First-principles data

1. W-substitutional Ag in freestanding ML 2H-WS2: rev-vdW-DF2 (remark: not checked against measurements) formation energy of the uncharged defect relative to face-centred cubic silver and body-centred cubic tungsten 6.39 eV
2. single Mg adatom on uncoated MgO(100): HSE06+D3(BJ)//r2SCAN+rVV10 (remark: the same calculation in r2SCAN+rVV10 missed its lab check on metal adatoms) adatom binding energy relative to the free atom (negative = bound) -0.620 eV
3. clean (0001) face of Al2O3 in the alpha phase, Cl atom (bonded to Ta; Cl-Ta 2.36 Å) of intact adsorbed TaCl5, coverage 0.73 per nm²: PBEsol ΔSCF on r2SCAN+rVV10 geometries (remark: not checked against measurements) shift in chlorine 2p3/2 binding energy from that of chlorine bonded to tantalum at a distance of 2.32 Å in TaCl5 vapour -2.11 eV
4. the reaction NH2NH* → NH2N* + H* on Rh(211): harmonic transition-state theory on r2SCAN+rVV10//rev-vdW-DF2 (remark: the same calculation in rev-vdW-DF2 missed its lab check on barriers; the slab's lower magnetic state isn't used) log10 of the rate constant of the forward reaction in s⁻¹ at 200 °C 4.1, log10 of the rate constant of the forward reaction in s⁻¹ at 300 °C 6.0, log10 of the rate constant of the forward reaction in s⁻¹ at 400 °C 7.4, log10 of the site-normalized backward rate constant in s⁻¹ at unit coverages, 300 °C 3.4